1. ordered Hf0.5Zr0.5O2 (P21, monoclinic), Hf-site Ce, chemically ordered alloy: r²SCAN (remark: this charge state isn't settled) local moment on the Ce atom (charge -1, in its PAW sphere) 0.92 μB, local moment on the Ce atom (charge -3, in its PAW sphere) 0.92 μB